At the PBEsol level, Cu3PAs (space group P-6m2, hexagonal) shows an average DOS within approximately ±0.2 eV of the Fermi level of 0.745 states/eV per atom. At the PBE level, ZrTiPt2Si4 (space group Pm, monoclinic) (+0.75% biaxial strain in the (010) plane) shows a longest Pt–X distance (X = first-shell neighbor) of 2.788 angstrom and a relative change in the (010) interplanar spacing of -0.813 %. According to HSE06, a two-dimensional (2D) nanosheet of Bi3SbSe6 has a calculated min. direct gap of 1.566 eV. At the PBE level, TiN (-1.5% uniaxial strain along [001]) shows a lowest optical phonon frequency at Γ (imaginary shown as negative) of 496.5 cm⁻¹.